Calculations on Si: the Si(001) surface with 1 B, 2 Cl and 3 Si added, structure f8761a with DFT (r2SCAN) yield a relative energy (starting structure = 0) of -0.28 eV.
Calculations on HfO2: polar orthorhombic HfO2 with 1 N and 3 H added, and 1 O removed, in charge state −1, structure 2386d2 with DFT (r2SCAN) yield a relative energy (starting structure = 0) of -1.29 eV.
Calculations on SiO2: α-quartz with 2 H added, in charge state +2, structure e237aa with PBEsol yield a relative energy (starting structure = 0) of -0.45 eV.